First-principles data

1. Mg2Pt4Cu3 (space group C2/m): DFT-r2SCAN N(E_F) with SOC 0.32 per eV per atom, SOC-corrected cohesive energy 4.40 eV/atom
2. Zn2AuCu (space group Pmmn): DFT-r2SCAN N(E_F) with SOC 0.26 per eV per atom
3. ZnAu2Sc3 (space group P-3m1): DFT-r2SCAN N(E_F) with SOC 0.60 per eV per atom
4. BiCuMg (space group P63mc): DFT-r2SCAN N(E_F) with SOC 0.18 per eV per atom